First-principles data

Formula; Symmetry; Method; Result
Ba₃SnTi₂O₉; P-3m1; PBEsol; "G_VRH 107.7 GPa; E_Hill 266.7 GPa; elastic stiffness constant C11 316.9 GPa; elastic stiffness constant C12 99.59 GPa; elastic stiffness constant C13 94.53 GPa"
LiZnSH; R-3m; PET-MAD-S 1.6 (machine-learned potential); "G_VRH 23.89 GPa; E_Hill 60.34 GPa; elastic stiffness constant C11 93.40 GPa; elastic stiffness constant C12 36.75 GPa; elastic stiffness constant C13 25.59 GPa; elastic stiffness constant C33 46.76 GPa"
WRhCu₄; F-43m; PET-OMAD-S (machine-learned potential); "G_VRH 92.04 GPa; E_Hill 243.0 GPa; elastic stiffness constant C11 353.0 GPa; elastic stiffness constant C12 160.8 GPa; elastic stiffness constant C44 89.44 GPa; Hill-averaged Poisson ratio 0.320"
Rb2LiTeH; P4/mmm; PET-OMat-S (machine-learned potential); "G_VRH 8.51 GPa; E_Hill 21.73 GPa; elastic stiffness constant C11 35.11 GPa; elastic stiffness constant C12 -2.36 GPa; elastic stiffness constant C13 14.49 GPa; elastic stiffness constant C33 22.95 GPa"
Y₂ZrO₅; Cmcm; PBEsol; "G_VRH 66.14 GPa; E_Hill 174.2 GPa; Hill-averaged Poisson ratio 0.317; longitudinal sound velocity vl (polycrystalline) 6.858 km s⁻¹; S-wave velocity of the polycrystalline material 3.553 km s⁻¹"
TlK₂InCl₄; P2/m; LDA; "G_VRH 9.67 GPa; E_Hill 25.81 GPa; Hill-averaged Poisson ratio 0.335; longitudinal sound velocity vl (polycrystalline) 3.189 km s⁻¹; S-wave velocity of the polycrystalline material 1.588 km s⁻¹"
Sr₃CaSn₂O₈; Pm; HSE06; "G_VRH 58.63 GPa; E_Hill 151.0 GPa; Γ-point frequency of the computational cell's topmost phonon branch 615.8 1/cm; energy relative to the composition-weighted average of Ca₂SnO₄ and Sr₂SnO₄ in their Pbam forms 6.314 meV atom⁻¹; Hill-averaged Poisson ratio 0.287; longitudinal sound velocity vl (polycrystalline) 5.958 km s⁻¹"
MgGa₂O₄; Cmcm; MACE-MPA-0 (machine-learned potential); "G_VRH 78.68 GPa; E_Hill 205.1 GPa; Hill-averaged Poisson ratio 0.303; longitudinal sound velocity vl (polycrystalline) 7.078 km s⁻¹; S-wave velocity of the polycrystalline material 3.760 km s⁻¹; ΘD (elastic) 586.4 K"
PbSi₄C₅; I-4m2; PET-MAD-S 1.6+D3(BJ) (machine-learned potential); "G_VRH 138.9 GPa; E_Hill 335.4 GPa; elastic stiffness constant C11 423.4 GPa; elastic stiffness constant C12 30.55 GPa; elastic stiffness constant C13 121.8 GPa; elastic stiffness constant C33 321.4 GPa"
Lu2Se3; C2/m; PBEsol; "G_VRH 32.88 GPa; E_Hill 79.99 GPa; Hill-averaged Poisson ratio 0.216; longitudinal sound velocity vl (polycrystalline) 3.483 km s⁻¹; S-wave velocity of the polycrystalline material 2.095 km s⁻¹"
Ti₃TaNb₂W₃Al₃; Imm2; PBEsol; "G_VRH 59.05 GPa; E_Hill 160.2 GPa; energy relative to the composition-weighted average of TiNbWAl and TiTaWAl in their F-43m forms -0.161 meV atom⁻¹; Hill-averaged Poisson ratio 0.356; longitudinal sound velocity vl (polycrystalline) 5.188 km s⁻¹; S-wave velocity of the polycrystalline material 2.450 km s⁻¹"
TaTiPd₂Cu₂Al₂; P-4m2; PET-MAD-S 1.6 (machine-learned potential); "G_VRH 51.83 GPa; E_Hill 140.4 GPa; elastic stiffness constant C11 252.4 GPa; elastic stiffness constant C12 82.22 GPa; elastic stiffness constant C13 145.5 GPa; elastic stiffness constant C33 198.4 GPa"